DFT results

| formula | symmetry | system | functional | remark | result |
|---|---|---|---|---|---|
| breakup of the free negative ion SnClBr3⁻ into SnBr3⁻ and Cl fragments | - | - | ωB97M-V//ωB97X-D3(BJ) | not checked against measurements | D(0 K) 2.04 eV |
| uncovered TiN(100) vs. amorphous Si3N4 functionalized with NH2 at 4.3/nm² and NH at 4.3/nm² | - | initial uptake of bis(ethylcyclopentadienyl)ruthenium after the inhibitor 1,3-dimethylimidazol-2-ylidene (100 Pa; a full layer wherever it stays), precursor supplied at 10 Pa | transition-state theory on r2SCAN+rVV10 (no better than guessing on published processes) | this method missed its lab check on sticking probabilities; first steps on ideal surfaces, not a film's selectivity; one patch of a glass that a learned potential made; the limits are for a further step that takes 1 s or no time; the slab has a lower form; this approach missed its lab check on selectivity; uptake on Si3N4 is rough; uptake on TiN(100) is rough | lower limit of log10 of the uptake rate on TiN(100) over that on Si3N4 at 150 °C 16.6; log10 of the TiN(100)/Si3N4 uptake rate ratio, upper limit, at 150 °C 21.8 |
| C_N substitutional defect at the 180° DW on (10-10) in wz-AlN | - | inversion domain boundary of zigzag IDB* type, charge state -1, wall area per defect 93 Å², wall advancing as a flat plane | HSE06 on r2SCAN+rVV10 geometries | not checked against measurements | pristine-wall migration barrier for the same area of wall 3.071 eV |
| O dangling bond (single Si back-bond) near SiO2 on Si(001), model no. 2 | - | 3.4 Å into the amorphous SiO2 from interface 2, total charge 0, reaction: O-H → bare O + H in a nearby bond | r2SCAN + transition-state theory with a kT/h prefactor | one path at one site in one model; an end point may not be fully relaxed; not checked against measurements | log₁₀ of the forward reaction rate (s⁻¹) including zero-point energy at 125 °C -29.7; log₁₀ of the forward reaction rate (s⁻¹) including zero-point energy at 400 °C -12.1; log10 k_r (s⁻¹, ZPE-corrected, T = 125 °C) 8.6; log10 k_r (s⁻¹, ZPE-corrected, T = 400 °C) 10.6 |
| aqueous cleavage of the B-O bond of B(OH)2-OSi(OH)3 (a cluster model of borosilicate glass) by water (helped by H2PO4⁻) | - | plus 3 explicit H2O, etchant conc. 1 M, proceeding associatively | PBE0-D3(BJ)/SMD//B3LYP-D4 | this method missed its lab check | Gibbs energy of activation at 25 °C taken as the largest increase from the reactants or any preceding minimum 24.1 kJ/mol; decadic logarithm of the Eyring–Polanyi rate per bond in s⁻¹ at 25 °C with etchant at 1 mol dm⁻³ 8.6 |
| gas-phase reaction AlH3(NH3) → AlH3 + NH3 | - | - | a collision-limit estimate on ωB97M-V//PBE0-D3(BJ) | not checked against measurements | upper bound on log10(k∞/s⁻¹) at 200 °C 4.4; upper bound on log10(k∞/s⁻¹) at 300 °C 6.5; upper bound on log10(k∞/s⁻¹) at 400 °C 8.0 |
| α-cristobalite SiO2(101) (4.9 single silanols/nm²) | - | ordered monolayer of the silanetriol C11H26O3Si (O-H* + R-Si(OH)3 → O-Si(OH)2R* + H2O, R = undecyl), areal density 2.45 nm⁻², 1-molecule supercell | BEEF-vdW on rev-vdW-DF2 geometries | not checked against measurements; the silanes aren't cross-linked | monolayer formation energy per molecule from the uncoated substrate and the vapor (negative values favorable) -1.23 eV |
| an isolated pair of neutral Sb and Pb atoms | - | lowest electronic state found, head-on collision, by centre-of-mass energy | scalar-relativistic ωB97M-V | not checked against measurements | closest-approach distance at 300 eV 1.045 Å; closest-approach distance at 1000 eV 0.782 Å; closest-approach distance at 3000 eV 0.574 Å |
| SiI2N(C(CH3)(NCH3))(CH3) adsorbed on a nickel/silicon-terminated NiSi(111) slab | - | - | RPBE//rev-vdW-DF2 | the same calculation in rev-vdW-DF2 missed its lab check; some starts fell apart, so it may be short-lived | formation energy against CH4(g), NH3(g), SiH4(g), HI(g) and H2(g) 3.37 eV |
| isolated neutral S–Ta atom pair | - | lowest state found, impact parameter b = 0, vs. E_cm | scalar-relativistic ωB97M-V | not checked against measurements; lacks spin-orbit coupling, which matters here | closest-approach distance at 1 eV 1.648 Å; closest-approach distance at 3 eV 1.602 Å; closest-approach distance at 10 eV 1.487 Å; closest-approach distance at 30 eV 1.309 Å; closest-approach distance at 100 eV 1.048 Å; closest-approach distance at 300 eV 0.813 Å |
| Al at the Σ9 (114)[1-10] symmetric tilt grain boundary in fcc Ir | - | substituting for Ir 3.4 Å from the boundary plane, one solute atom per 1.25 nm² | DFT (r2SCAN) | this method missed its lab check | energy change on moving the solute from a substitutional site in bulk Ir to the segregation site -0.22 eV |
| Σ3 (112)[1-10] symmetric tilt grain boundary in L12 Al3Sc | - | - | DFT (r2SCAN) | - | nearest-neighbor Al-Al distance (shortest) 2.67 Å; smallest distance between an aluminum atom and any scandium atom 2.76 Å; nearest-neighbor Sc-Sc distance (shortest) 3.05 Å |
| hydroxylated wurtzite ZnO(0001) (5.6 bridging OH nm⁻²) | - | reaction O-H* + SnMe(NMe2)3 → O-SnMe(NMe2)2* + HNMe2 (first ligand exchange), lateral cell area of 1.08 nm² | r2SCAN+rVV10 | the polar slab has an unscreened field | q_Bader of the reacting H atom at the TS 0.56 e; q_Bader of the reacting Sn atom at the TS 2.18 e; q_Bader of the reacting N atom at the TS -1.20 e |
| elementary step MoOI* → MoI* + O* on Si-terminated MoSi2(10-11) (hexagonal phase) | - | - | RPBE//rev-vdW-DF2 | - | intrinsic activation energy of the surface step, from the adsorbed reactant 0.22 eV |
| a free-standing (110) film of 8 cation layers cut from monoclinic (P21/c) ZrO2 | - | with 3 × (O added as a peroxide) on each face per 39 Å² cell | r2SCAN+rVV10 | not checked against measurements; rough | triplet energy relative to the singlet 3.3 eV |
| Mo | Im-3m | F bound to a monovacancy, F adjacent to 5 Mo | DFT (r2SCAN) | - | ħω_min of the three F normal modes (frozen host) 24 meV; ħω_2 of F in the frozen host (ω_1 ≤ ω_2 ≤ ω_3) 24 meV; highest vibrational mode energy ħω of F (host atoms fixed) 41 meV |
| wurtzite CoO(0001) with 5.7 bridging OH per nm² (a model of cobalt's native oxide) | - | reaction O-H* + SiMe3(NMe2) → O-SiMe3* + HNMe2 (SiMe3(NMe2) = (dimethylamino)trimethylsilane), 1.40 nm² cell | r2SCAN+rVV10 | not checked against measurements | energy of the adsorbed products relative to the separated reactants -1.32 eV; energy of the separated products relative to the separated reactants -0.82 eV; reaction energy for desorption of the gaseous product 0.49 eV |
| bare (0001) face of cobalt | - | bis(ethylcyclopentadienyl)ruthenium adsorbed on a full inhibitor layer of (dimethylamino)trimethylsilane (bound by SiMe3(NMe2) → SiC5H14N* + ½ H2; 2.0 per nm²), in-plane cell area 1.47 nm², pressure of the gas 10 Pa | transition-state theory on optB88-vdW//r2SCAN+rVV10 | not checked against measurements; with estimated vibrations | lg θ_eq for molecular adsorption at 250 °C, with no reactions considered -4.6 |
| O vacancy in the near-interface region of crystalline monoclinic HfO2(001) on amorphous SiO2 | - | d = 0.7 Å from interface 1 into m-HfO2 | TASK | one site in one model; shallow levels aren't counted | most stable charge state for E_F at the valence band maximum of monoclinic HfO2 2 e; charge state of lowest formation energy, Fermi level at the CBM of monoclinic HfO2 0.00 e |
| Al on Ta's site in a stack of monoclinic HfO2(001) between TaC(001) electrodes | - | in the electrode's outer plane at interface 1, at a site bonded to 5 C + 1 O, 7.5×10¹³ per cm² | LAK | one site in one model; includes another atom's leaving its site; another form of the defect shifts it differently; only its sign was checked against measurements | Δφ_bn (positive if EWF rises) 0.24 eV |
| Ru(0001) with 6.0 Cl per nm² on its terrace | - | etch step *RuCl3 + *Cl → RuCl4(g) (the Ru is an adatom, and takes Cl from the terrace), 1.01 nm² cell | r2SCAN+rVV10 | not checked against measurements; a structure isn't fully relaxed; the open-shell product is less sure | highest overall barrier between any state and a later state, with the desorption step counted 5.00 eV |
| β-Si3N4 | P63/m | nearest-neighbor C_N–O_i pair, charge state 0, Cs symmetry | PBEsol at r2SCAN's lattice | - | O–C bond length at the defect 1.368 Å |
| reaction SiC* → C* + Si* on Al-terminated Al3Ta(110) | - | - | harmonic transition-state theory on r2SCAN+rVV10//rev-vdW-DF2 | the same calculation in rev-vdW-DF2 missed its lab check on barriers | log10 k_fwd (s⁻¹) at 200 °C -2.0; log10 k_fwd (s⁻¹) at 300 °C 0.6; log10 k_fwd (s⁻¹) at 400 °C 2.3; log₁₀(k_−1/s⁻¹), reverse step, per site with θ = 1 for each reacting adsorbate, T = 300 °C 11.7 |
| scandium interstitial in amorphous Al2O3 | - | q = +3 e, Fermi level in mid-gap, arithmetic mean over the global-minimum sites of the cells | HSE06 on r2SCAN geometries | not checked against measurements; a learned potential made the glass | solution energy (atomic Sc reference) -7.83 eV |
| H-covered (000-1) surface of 4H-SiC | - | reaction H(g) + H* → H2(g) (abstraction by a radical) at a surface C atom, lateral cell area of 0.98 nm² | r2SCAN+rVV10 | - | d(H–H) at the TS (bond formed) 0.96 Å; transition-state interatomic distance of the C–H bond broken in the reaction 1.32 Å; lower bound on the size of the imaginary frequency along the reaction coordinate at the TS 999 cm-1 |
| Ir substituting for Mo in free-standing monolayer 2H-MoS2 | - | - | dielectric-dependent range-separated hybrid r2SCAN | such values missed their lab check | acceptor ionization energy (−1/0) 2.00 eV; (−1/0) defect level below the bottom of the conduction band 0.75 eV; absolute (0/-1) transition level (vacuum level = 0) -4.66 eV |
| amorphous In-Ga-Zn oxide (In:Ga:Zn = 1:2:1) | - | mean spectrum of 8 random O atoms, defect-free, quenched sample 4, 1 eV broadening, energy scale calibrated to ZnO's measured peak | LAK with a full core hole on r2SCAN geometries | not checked against measurements; a learned potential made the glass | peak photoabsorption cross section in the single-peaked O K-edge spectrum 1.02 Mb |
| ZnGaInO4 | P2/m | nearest-neighbor H_i–O_i pair, cation-ordered structure, lowest-energy configuration for each charge state | hybrid DFT (HSE06) | it may have changed its form; not checked against measurements | formation energy at -2% (001) biaxial strain relative to the unstrained crystal, charge state -1, Fermi level at the valence band maximum 440 meV |
| wurtzite GaN | P63mc | Bi_Ga center, direction-averaged value for charge-neutral defects | HSE06 (partly with r2SCAN force constants) + T-matrix and Boltzmann transport | the same calculation in r2SCAN missed its lab check | lattice thermal conductivity (LTC) with 1 × 10^17 defects/cm^3 at T = 300 K 236 W/m·K; lattice component of the thermal conductivity at 300 K with 1 × 10¹⁸ defects per cm³ 219 W/m·K; phononic thermal conductivity at 300 K with 1 × 10¹⁹ defects per cubic centimetre 168 W/m·K; κ_ph (T = 300 K, N_def = 1 × 10²⁰ cm⁻³) 78.0 W/m·K |
| isolated neutral He–Zn atom pair | - | for the lowest state found, signed by the polarity of the zinc end | scalar-relativistic r2SCAN | - | dipole moment with the atoms 0.25 Å apart -0.17 D; dipole moment with the atoms 0.3 Å apart -0.23 D; dipole moment with the atoms 0.35 Å apart -0.31 D; dipole moment with the atoms 0.4 Å apart -0.40 D; dipole moment with the atoms 0.45 Å apart -0.52 D; dipole moment with the atoms 0.5 Å apart -0.66 D |
| isolated neutral Te–Hf atom pair | - | for the lowest state found, signed by the polarity of the hafnium end | scalar-relativistic r2SCAN | - | dipole moment with the atoms 0.9 Å apart 4.13 D; dipole moment with the atoms 1 Å apart 3.63 D; dipole moment with the atoms 1.1 Å apart 0.64 D; dipole moment with the atoms 1.2 Å apart -0.73 D; dipole moment with the atoms 1.3 Å apart -0.61 D; dipole moment with the atoms 1.4 Å apart -0.53 D |
| wurtzite ZnO with 4.17% Sr on the cation sublattice | - | zero external stress, single Zn46Sr2O48 SQS cell, lowest-lying free (unconstrained) switching path found, 48-f.u. cell | DFT-LDA | not checked against measurements | ΔE_sw (switching barrier) 59.3 meV per formula unit |